Simulation summary

Cs2ZrO3 (Cmcm, No. 63), (311) surface by r²SCAN → surface energy γ 0.44 J m-2
rock-salt ZrP, (100) surface by r²SCAN → surface energy γ 0.79 J m-2
Sr3CrN3 (P63/m, No. 176), (0001) surface, spin polarization neglected by r²SCAN → surface energy γ 0.73 J m-2
Ti2Nb2GaC3 (P63/mmc, No. 194), (0001) surface by r²SCAN → surface energy γ 2.16 J m-2